Simulation summary

Within PET-OMat-S (machine-learned potential), a 4H-SiC(10-10) slab (d_slab = 5.3 Å, hydrogen termination) is found to have a surface energy referenced to the bulk and molecular H₂ of -0.170 J/m2. Within PET-OMAD-S (machine-learned potential), an alpha-Ge(0 0 1) slab (d_slab = 4.3 Å, hydrogen termination) is found to have a surface energy referenced to the bulk and molecular H₂ of 0.528 J/m2. Within DFT-PBE, a zinc-blende Si₀.₅Ge₀.₅(1 1 0) slab (d_slab = 9.8 Å, hydrogen termination) (remark: doubtful: it includes the strain energy of another functional's geometry) is found to have a surface energy referenced to the bulk and molecular H₂ of 0.229 J/m2. a lonsdaleite Si(10-10) slab (d_slab = 16.6 Å, hydrogen termination) was studied in DFT-PBE, where its surface energy referenced to the bulk and molecular H₂ equals 0.117 J/m2.